DFT-r2SCAN run on Hf3SnS5Se3 [P3m1, No. 156] finished: hole mass (harmonic mean over directions) = 0.586 m_e
DFT-r2SCAN run on Si3C4 [C2/m, No. 12], [100], [010] shear strain component = +3% finished: hole mass (harmonic mean over directions) = 0.429 m_e, energy relative to the unstrained cell = 5.738 meV/atom, shear stress = 6.137 GPa
DFT-r2SCAN run on scheelite-type BaMoO4 [I41/a], +1.5% uniaxial strain along [100] finished: hole mass (harmonic mean over directions) = 3.177 m_e, energy relative to the unstrained cell = 0.538 meV/atom, uniaxial stress, positive in tension = 0.773 GPa
DFT-PBEsol run on Ca4N2Se [Cmcm, No. 63] finished: hole mass (harmonic mean over directions) = 1.015 m_e
mBJ run on RaAgSF [P4/nmm, No. 129], uniaxial strain ∥ [001]: +3% finished: hole mass (harmonic mean over directions) = 1.250 m_e
vdW-DF2 run on C10H16N2S2 [P-1, No. 2], at 1 GPa finished: hole mass (harmonic mean over directions) = 1.569 m_e
DFT-r2SCAN run on Cd4MnS4Se [I-4, No. 82], spin-polarized, FM finished: hole mass (harmonic mean over directions) = 0.336 m_e, largest spin moment on one atom = 4.374 μB
DFT-PBEsol run on KNiO6I [P312, No. 149] (remark: doubtful) finished: hole mass (harmonic mean over directions) = 4.290 m_e
mTASK run on lithium hexafluoroplumbate [P-31m, No. 162] (remark: doubtful) finished: hole mass (harmonic mean over directions) = 6.144 m_e
DFT-r2SCAN run on InTlF6 [P-3, No. 147] (remark: doubtful: it relaxed to a cell whose proportions differ from the given one's by over 8%) finished: hole mass (harmonic mean over directions) = 3.092 m_e, energy relative to the R-3 order = -2.075 meV/atom
DFT-r2SCAN run on Rb2KAg3Bi2 [R-3m] finished: hole mass (harmonic mean over directions) = 0.840 m_e
DFT-HSE06 run on Mg2LaTaO6 [R-3, No. 148], uniaxial strain ∥ [11-20]: +1% (remark: doubtful) finished: hole mass (harmonic mean over directions) = 2.505 m_e
DFT-PBEsol run on TaNiGa [F-43m] (remark: doubtful: the gap is so narrow that the bands may be inverted) finished: hole mass (harmonic mean over directions) = 0.172 m_e
DFT-r2SCAN run on CaBi2TiO6 [R3, No. 146] finished: hole mass (harmonic mean over directions) = 2.578 m_e
SOGGA11 run on keatite (silica) (remark: doubtful) finished: hole mass (harmonic mean over directions) = 3.335 m_e
optB86b-vdW run on alpha-lead(II) oxide [P4/nmm, No. 129], [100], [001] shear strain component = +4.5% finished: hole mass (harmonic mean over directions) = 2.788 m_e, energy relative to the unstrained cell = 2.490 meV/atom, shear stress = 0.879 GPa
vdW-DF3-opt2 run on RbMgAuTe2 [Cmme, No. 67] finished: hole mass (harmonic mean over directions) = 0.587 m_e
PBEsol+D3(BJ) run on Ga2Al2PAs3 [P3m1, No. 156], uniaxial strain ∥ [0001]: +1% finished: hole mass (harmonic mean over directions) = 0.199 m_e, energy relative to the unstrained cell = 0.982 meV/atom, uniaxial stress, positive in tension = 1.457 GPa
DFT-PBEsol run on Cs2CuBrCl6 [I4/mmm, No. 139], [001], [100] shear strain component = +1.5% (remark: doubtful) finished: hole mass (harmonic mean over directions) = 0.437 m_e
r2SCAN+D3(BJ) run on CO2 [P42/mnm], at 1 GPa (remark: doubtful: two programs disagree under rVV10) finished: hole mass (harmonic mean over directions) = 2.725 m_e
DFT-r2SCAN run on CaSiN2 [I-42d] finished: hole mass (harmonic mean over directions) = 1.313 m_e
r2SCAN+D4 run on α-tetrathiafulvalene (C6H4S4) [P21/c], +1.5% biaxial strain in the (001) plane finished: hole mass (harmonic mean over directions) = 2.361 m_e, energy relative to the unstrained cell = 0.399 meV/atom, mean in-plane stress, positive in tension = 0.288 GPa
TASK run on Y2ScAlN4 [Pmm2, No. 25] finished: hole mass (harmonic mean over directions) = 0.327 m_e
DFT-r2SCAN run on Rb2CaSe2O8 [R-3m, No. 166], -2.25% (0001) biaxial strain (remark: doubtful) finished: hole mass (harmonic mean over directions) = 3.284 m_e
LAK run on CaZn5O6 [P3m1, No. 156] finished: hole mass (harmonic mean over directions) = 1.017 m_e
DFT-PBEsol run on Mg8SeTe7 [Fmm2], +1.5% biaxial strain in the (100) plane finished: hole mass (harmonic mean over directions) = 0.686 m_e, energy relative to the unstrained cell = 2.629 meV/atom, mean in-plane stress, positive in tension = 0.886 GPa
DFT-HSE06 run on ScGaH4F2 [I4/mmm, No. 139] (remark: doubtful) finished: hole mass (harmonic mean over directions) = 0.540 m_e
DFT-r2SCAN run on Ge2SnS3 [Pmmn, No. 59] (remark: doubtful) finished: hole mass (harmonic mean over directions) = 0.168 m_e
BEEF-vdW run on Mg2GaSbN4 [Pmn21, No. 31] (remark: doubtful) finished: hole mass (harmonic mean over directions) = 0.598 m_e
EV93 run on MgZn6S6Se [R3m, No. 160] finished: hole mass (harmonic mean over directions) = 0.511 m_e
rVV10 run on perfluoronaphthalene (C10F8) (remark: doubtful) finished: hole mass (harmonic mean over directions) = 6.538 m_e
DFT-r2SCAN run on Ba2Lu2O5 [Ima2, No. 46], -0.75% (100) biaxial strain (remark: doubtful) finished: hole mass (harmonic mean over directions) = 0.891 m_e